Simulation summary

Formula; Case; Method; Remark; ¹⁷O NMR quadrupolar coupling parameter C_Q [MHz]; Electric-field-gradient (EFG) asymmetry η
melt-quenched amorphous InGaZnO4 (quench rate 3 K/ps); "O atom (bonded to 2 In and 2 Zn; 2.64 Å from the defect) at an O vacancy holding one H (charge -1; as H on metal; the missing O was bonded to 3 In; nearest metals In at 1.6 Å, In at 2.1 Å, In at 2.2 Å, Ga at 2.9 Å and Ga at 3.5 Å)"; DFT (r2SCAN); "such values missed their lab check; a learned potential made the glass; metals trap two of the electrons, and in HSE06 such forms are almost never as stable as charge +1"; 1.52; 0.51